Simulation summary

| compound | symmetry | theory | result |
|---|---|---|---|
| Gd₂Si₂O₇ | P2₁/c | DFT-r2SCAN | electrons per atom (filled shells, Gd 5d) 1.1; band centre from the valence band top (filled shells, Gd 5d) -2.95 eV; electrons per atom (filled shells, Gd 4f) 7.1; band centre from the valence band top (filled shells, Gd 4f) -2.51 eV; electrons per atom (filled shells, Si 3p) 0.9; band centre from the valence band top (filled shells, Si 3p) -4.18 eV |
| IrCuGaAl | Cmme | DFT-r2SCAN | electrons per atom (filled shells, Ga 4p) 2.4; band centre from the Fermi level (filled shells, Ga 4p) -5.30 eV; electrons per atom (filled shells, Al 3p) 2.2; band centre from the Fermi level (filled shells, Al 3p) -5.14 eV |
| MnCu₈Zn₆ | R3̄ | DFT-r2SCAN | electrons per atom (filled shells, Mn 3d) 5.7; band centre from the Fermi level (filled shells, Mn 3d) -3.35 eV; electrons per atom (filled shells, Cu 3d) 9.8; band centre from the Fermi level (filled shells, Cu 3d) -3.10 eV; electrons per atom (filled shells, Zn 3d) 10; band centre from the Fermi level (filled shells, Zn 3d) -7.73 eV |
| MgCuSn | F4̄3m | DFT-r2SCAN | electrons per atom (filled shells, Cu 3d) 9.8; band centre from the Fermi level (filled shells, Cu 3d) -3.45 eV; electrons per atom (filled shells, Sn 5s) 1.7; band centre from the Fermi level (filled shells, Sn 5s) -7.39 eV; electrons per atom (filled shells, Sn 5p) 3.6; band centre from the Fermi level (filled shells, Sn 5p) -2.62 eV |
| La₅Pd₂In₁₉ | P4/mmm | DFT-r2SCAN | electrons per atom (filled shells, La 5d) 2.5; band centre from the Fermi level (filled shells, La 5d) -2.22 eV; electrons per atom (filled shells, La 4f) 0.1; band centre from the Fermi level (filled shells, La 4f) -1.18 eV; electrons per atom (filled shells, Pd 4d) 9.3; band centre from the Fermi level (filled shells, Pd 4d) -3.57 eV |
| WPd₅Ag₂ | I4/mmm | DFT-r2SCAN | electrons per atom (filled shells, W 5d) 4.7; band centre from the Fermi level (filled shells, W 5d) -3.50 eV; electrons per atom (filled shells, Pd 4d) 9.3; band centre from the Fermi level (filled shells, Pd 4d) -3.29 eV; electrons per atom (filled shells, Ag 4d) 9.9; band centre from the Fermi level (filled shells, Ag 4d) -4.46 eV |
| UFe₆Ga₆ | Immm | DFT-r2SCAN | electrons per atom (filled shells, U 6d) 3.3; band centre from the Fermi level (filled shells, U 6d) -3.08 eV; electrons per atom (filled shells, U 5f) 2.9; band centre from the Fermi level (filled shells, U 5f) -0.73 eV; electrons per atom (filled shells, Fe 3d) 6.7; band centre from the Fermi level (filled shells, Fe 3d) -2.56 eV |
| TiNbMoAl | F4̄3m | DFT-r2SCAN | electrons per atom (filled shells, Al 3p) 2.4; band centre from the Fermi level (filled shells, Al 3p) -2.68 eV |
| V₂(PO₄)₃ | P2₁/c | r2SCAN+U | electrons per atom (filled shells, V 3d) 2.8; band centre from the valence band top (filled shells, V 3d) -4.69 eV; electrons per atom (filled shells, P 3p) 1.0; band centre from the valence band top (filled shells, P 3p) -6.29 eV; electrons per atom (filled shells, O 2p) 4.9; band centre from the valence band top (filled shells, O 2p) -4.07 eV |
| BaCuGaP₂ | C2/m | DFT-r2SCAN | electrons per atom (filled shells, Ga 4p) 2.0; electrons per atom (filled shells, P 3p) 4.3; band centre from the valence band top (filled shells, P 3p) -3.37 eV |
| MnCoAs₂ | P3̄m1 | DFT-r2SCAN | electrons per atom (filled shells, As 4p) 3.8; band centre from the Fermi level (filled shells, As 4p) -3.95 eV |
| Cu2HgSnSe3S | Cm | DFT-r2SCAN | electrons per atom (filled shells, Cu 3d) 9.8; band centre from the Fermi level (filled shells, Cu 3d) -1.98 eV; electrons per atom (filled shells, Hg 5d) 10; band centre from the Fermi level (filled shells, Hg 5d) -7.31 eV; electrons per atom (filled shells, Sn 5s) 1.3; band centre from the Fermi level (filled shells, Sn 5s) -8.65 eV |
| Mg₂In₆Bi | C2/m | DFT-r2SCAN | electrons per atom (filled shells, In 5s) 1.4; band centre from the Fermi level (filled shells, In 5s) -4.71 eV; electrons per atom (filled shells, In 5p) 2.0; band centre from the Fermi level (filled shells, In 5p) -3.46 eV; electrons per atom (filled shells, Bi 6s) 1.9; band centre from the Fermi level (filled shells, Bi 6s) -10.82 eV |
| La₉Sb₅O₅ | P4/n | r2SCAN+rVV10 | electrons per atom (filled shells, La 5d) 1.7; band centre from the Fermi level (filled shells, La 5d) -3.58 eV; electrons per atom (filled shells, La 4f) 0.2; band centre from the Fermi level (filled shells, La 4f) -3.43 eV; electrons per atom (filled shells, Sb 5s) 1.5; band centre from the Fermi level (filled shells, Sb 5s) -9.31 eV |
| Ca₂MgZn₃Si₄ | P4̄m2 | DFT-r2SCAN | electrons per atom (filled shells, Zn 3d) 9.9; band centre from the Fermi level (filled shells, Zn 3d) -8.00 eV; electrons per atom (filled shells, Si 3p) 3.9; band centre from the Fermi level (filled shells, Si 3p) -3.06 eV |
| BaAl₂Te₄ | Cccm | r2SCAN+rVV10 | electrons per atom (filled shells, Ba 5p) 6.0; band centre from the valence band top (filled shells, Ba 5p) -12.87 eV; electrons per atom (filled shells, Al 3p) 1.8; electrons per atom (filled shells, Te 5s) 1.7; band centre from the valence band top (filled shells, Te 5s) -10.23 eV; electrons per atom (filled shells, Te 5p) 4.7 |